Calculated properties

## (1̄11) face of bare monoclinic HfO₂, ordered monolayer of the alcohol C4H10O (R-OH → RO* + H*, R = butyl, H* on a surface anion)
rev-vdW-DF2 results
remark: this kind of calculation missed its lab check; at one density or more, protons moved, so the layer isn't quite the equation's product
surface coverage giving the lowest energy per molecule, out of 2.29 and 4.58: 2.29 molecules/nm²